First-principles data

Hf3Zn3N (Fd-3m), Nb substituting for Hf, 1 in 12 by WC -> density of electronic states g(E) within roughly 0.4 eV on either side of the Fermi level 0.579 states/eV per atom
BaCdBiF, (100)-cut slab, thickness ≈ 9 Å, indices referred to the ordered cell, As substituted for the outermost Bi by hybrid DFT (HSE06) -> electron affinity 1.84 eV
RhCu$_{5}$(100) surface (Cmmm, orthorhombic), thickness t = 3.7 Å by vdW-DF-C09 (remark: doubtful: it includes the strain energy of another functional's geometry) -> surface energy γ 2.40 J/m²
HfNbTa6C4 (Cm) by DFT-PBEsol -> heat of formation -0.64 eV/atom
filled skutterudite BaFe$_{4}$Sb$_{12}$ by PBEsol+DMFT -> largest screened d-shell local moment in the paramagnetic phase 0.619 Bohr magnetons, max. instantaneous d moment 1.741 Bohr magnetons
UReB4 (Cmmm), (010) surface, 4.6 Å film by hybrid DFT (HSE06) -> computed bandgap energy 0.00 eV
NbRh$_{5}$, (100)-cut slab, around 8 angstroms thick, outermost niobium swapped out for tantalum by DFT (r2SCAN) -> vacuum work function 4.81 eV
Cu2C3S3 (P-1), Re substituting for S (site 1 of 3), 1 in 12 by DFT (r2SCAN) -> density of electronic states g(E) within roughly 0.4 eV on either side of the Fermi level 0.288 states/eV per atom
Sc2MnTeO8 (Cmmm) by mBJ -> largest local magnetic moment (spin contribution) 2.567 Bohr magnetons
Sc6Sn2O (P-3m1), (0001) surface, 10.2 Å film by DFT (r2SCAN) -> ⟨d$_{NN}$⟩ 2.424 Å, height difference between the highest and lowest nuclei in the film 7.869 Å, shortest nearest-neighbor distance 2.208 Å
PdAu$_{4}$Al(010) surface (Amm2, orthorhombic), thickness t = 8.0 Å by DFT (LDA) -> vacuum work function 5.05 eV
alpha-UB$_{2}$C(001) surface, thickness t = 12.2 Å by PET-MAD-S 1.6 (machine-learned potential) -> surface energy γ 2.99 J/m²
La$_{3}$SnSb$_{2}$ (Immm, orthorhombic) by r2SCAN+SOC -> heat of formation -1.25 eV/atom
Zn7Se2Te5 (Cm), Bi substituting for Te (site 1 of 5), 1 in 15 by DFT (r2SCAN) -> unit-cell parameter a 7.331 Å, lattice parameter b 4.232 Å, lattice parameter c 24.46 Å, mean dopant–neighbour distance over the 4 closest atoms 2.655 Å, lattice volume change on a per-atom basis 0.336 %
AuTlSb (Pna2$_{1}$, orthorhombic), neutral gold-site vacancy (VAu) (site 2 of 2), 24-atom cell, chemical potentials of the pure elements by N12 (remark: doubtful: it includes the strain energy of another functional's geometry) -> formation energy E$_{f}$ 0.38 eV
CaLaS2 (P4/mmm), (110) surface, 14.3 Å film by DFT (r2SCAN) -> surface energy γ 0.61 J/m²
NbMo$_{3}$Se$_{7}$Te (P1, triclinic), scandium-on-molybdenum substitution (ScMo) (next to 5 Se and 1 Te), 1 of 6 replaced by HSE06+D3(BJ) -> density of electronic states g(E) within roughly 0.4 eV on either side of the Fermi level 0.379 states/eV per atom
CaCu4Zn4 (I4/m), (100) surface, 8.2 Å film by rMS-RPBEl -> density of electronic states g(E) within roughly 0.2 eV on either side of the Fermi level 0.324 states/eV per atom
MgScGa (P31m, trigonal), neutral gallium-site vacancy (VGa) (next to 6 Mg and 3 Sc), 27-atom cell, chemical potentials of the pure elements by DFT (LDA) (remark: doubtful: it includes the strain energy of another functional's geometry) -> formation energy E$_{f}$ 2.04 eV
PdAu2Sn4 (C2/m), (110) surface, 11.7 Å film by hybrid DFT (HSE06) -> computed bandgap energy 0.00 eV
MgPb$_{6}$S$_{7}$ (P$\bar{1}$, triclinic), neutral sulfur-site vacancy (VS) (site 2 of 4), 28-atom cell, chemical potentials of the pure elements by rev-vdW-DF2 (remark: doubtful: it includes the strain energy of another functional's geometry) -> formation energy E$_{f}$ 2.60 eV
AgCrTe$_{2}$(11$\bar{2}$0) surface (R$\bar{3}$m, rhombohedral), thickness t = 5.9 Å by DFT-PBEsol -> surface energy γ 0.52 J/m²
thortveitite-type YPS, silver-on-yttrium substitution (AgY), 25% Ag-doped by r2SCAN-L -> computed maximum gap around the Fermi energy 3.650 eV, computed ε(lowest unoccupied) − ε(highest occupied) 0.175 eV
FeCo$_{5}$(010) surface (Cmmm, orthorhombic), thickness t = 5.3 Å by DFT (r2SCAN) -> vacuum work function 4.46 eV
LaSc$_{2}$Al$_{3}$ (P4/mmm, tetragonal) by r2SCAN+SOC -> atomic volume 21.8 Å³ per atom
Fe$_{8}$Al$_{2}$Si(001) surface (C2/m, monoclinic), thickness t = 5.3 Å by hybrid DFT (HSE06) -> vacuum work function 3.76 eV
Sr$_{2}$AgGa(110) surface (P4/mmm, tetragonal), thickness t = 13.5 Å by DFT-PBEsol -> vacuum work function 2.85 eV
3R-copper aluminum dioxide by optB86b-vdW -> computed maximum gap around the Fermi energy 2.025 eV, computed ε(lowest unoccupied) − ε(highest occupied) 2.025 eV
In8Te2Se3S3 (Pm) by r2SCAN+D3(BJ) -> unit-cell parameter a 6.974 Å, lattice parameter b 4.044 Å, lattice parameter c 17.16 Å
Ta$_{2}$Pt (I4/mmm, tetragonal) by TM (remark: doubtful: it includes the strain energy of another functional's geometry) -> heat of formation -0.41 eV/atom
Ga$_{3}$P$_{2}$As (C2/m, monoclinic) by HISS+SOC -> computed direct gap E$_{g}$,dir 1.959 eV
BiSe2 (C2/m), sheet, 3 layers by HSE06+D3 -> E$_{vac}$ − E$_{VBM}$ 5.23 eV